{"compound": "epsilon-zirconium dihydride", "space_group": "I4/mmm", "method": "DFT-PBEsol", "density of states N(E) averaged over approximately EF ± 0.2 eV [states/eV per atom]": 0.194, "⟨vF⟩ [10⁵ m/s]": 4.503, "shear modulus (VRH average) [GPa]": 34.87, "isotropic Young's modulus in the Voigt–Reuss–Hill (VRH) scheme [GPa]": 96.67, "single-crystal elastic constant C11 [GPa]": 244.9, "single-crystal elastic constant C12 [GPa]": 95.97}
{"compound": "D022 TiAl3", "space_group": "I4/mmm", "method": "DFT-PBEsol", "density of states N(E) averaged over approximately EF ± 0.2 eV [states/eV per atom]": 0.437, "⟨vF⟩ [10⁵ m/s]": 4.590, "shear modulus (VRH average) [GPa]": 92.14, "isotropic Young's modulus in the Voigt–Reuss–Hill (VRH) scheme [GPa]": 216.7, "single-crystal elastic constant C11 [GPa]": 201.6, "single-crystal elastic constant C12 [GPa]": 89.08, "experiment": "shear modulus = 93 GPa (tI8, polycrystal, average of single-crystal constants), Young's modulus = 215.7 GPa (tI8, polycrystal, average of single-crystal constants), C11 = 217.7 GPa (tetragonal, single crystal), C12 = 57.7 GPa (tetragonal, single crystal)"}
{"compound": "TaNi2", "space_group": "I4/mmm", "method": "DFT-PBEsol", "density of states N(E) averaged over approximately EF ± 0.2 eV [states/eV per atom]": 0.437, "⟨vF⟩ [10⁵ m/s]": 4.192, "free-carrier plasma energy averaged over all directions [eV]": 4.242, "intraband plasma frequency ωp (E ∥ ab) [eV]": 4.406, "intraband plasma energy for polarisation parallel to the c axis [eV]": 3.896, "ρ0λ averaged over transport directions [10⁻¹⁶ Ω m²]": 12.97}
{"compound": "alpha-zirconium", "space_group": "P63/mmc", "system": "ε_biax = +2% in the (0001) plane, all other strains zero", "method": "DFT-PBEsol", "density of states N(E) averaged over approximately EF ± 0.2 eV [states/eV per atom]": 1.014, "⟨vF⟩ [10⁵ m/s]": 2.880, "free-carrier plasma energy averaged over all directions [eV]": 3.983, "intraband plasma frequency ωp (E ∥ ab) [eV]": 3.872, "intraband plasma energy for polarisation parallel to the c axis [eV]": 4.198, "ρ0λ averaged over transport directions [10⁻¹⁶ Ω m²]": 13.80}
{"compound": "molybdenum", "space_group": "Im-3m", "method": "DFT-PBE", "density of states N(E) averaged over approximately EF ± 0.2 eV [states/eV per atom]": 0.621, "⟨vF⟩ [10⁵ m/s]": 7.863}
{"compound": "CaCu5-type YCu5", "method": "DFT-PBEsol", "density of states N(E) averaged over approximately EF ± 0.2 eV [states/eV per atom]": 0.525, "free-carrier plasma energy averaged over all directions [eV]": 5.744, "intraband plasma frequency ωp (E ∥ ab) [eV]": 4.626, "intraband plasma energy for polarisation parallel to the c axis [eV]": 7.495, "ρ0λ averaged over transport directions [10⁻¹⁶ Ω m²]": 9.861, "in-plane ρλ product [10⁻¹⁶ Ω m²]": 13.68}
{"compound": "GaAlAs2", "space_group": "R-3m", "method": "DFT-PBE", "density of states N(E) averaged over approximately EF ± 0.2 eV [states/eV per atom]": 0.502, "⟨vF⟩ [10⁵ m/s]": 7.282}
{"compound": "HfZrC2", "space_group": "I41/amd", "method": "DFT-PBEsol", "density of states N(E) averaged over approximately EF ± 0.2 eV [states/eV per atom]": 0.140}